Calculated properties

At the HSE06 on r²SCAN geometries level, an O atom (bonded to 1 In, 2 Ga and 1 Zn; 3.00 Å from the defect) at interstitial H (charge +1; as a hydroxyl; nearest metals Ga at 2.5 Å, Ga at 2.5 Å, In at 2.7 Å, In at 2.7 Å and In at 3.0 Å) in amorphous InGaZnO4 quenched at 3 K/ps (remark: such values missed their lab check; a learned potential made the glass) shows a quadrupole coupling C_Q of ¹⁷O of 3.54 MHz.
According to r²SCAN+rVV10, the reaction Si-O + HF → Si-F + H-O of one molecule with one Si-O bond in ordinary-density a-SiO2 constructed with a bond-switching algorithm (reacted configuration for one typical 1.61 Å bond, starting first shell of attacked Si: 4 O, of departing O: 2 Si, starting angle at O 141°) (remark: the glass is a bond-switching model) has a Bader charge of the attacked Si of 3.27 e, a Bader charge of the leaving O of -1.46 e, a Bader charge of the molecule's F of -0.86 e and a Bader charge of the transferred H of 0.67 e.